DFT results

Crystal, Symmetry, Theory, Result
Ca2[B3O3(OH)6](OH)·3H2O, P-1, DFT-r2SCAN, ΔE_hull 2 meV per atom; cohesion energy 4.68 eV/atom; calculated density 2.25 g/cm3
trigonal Pa2GeSbH2, "P-3m1, no. 164", DFT-r2SCAN, ΔE_hull 0.0 meV per atom; cohesion energy 4.58 eV/atom; calculated density 10.05 g/cm3; energy of formation including the spin-orbit interaction -0.635 eV/atom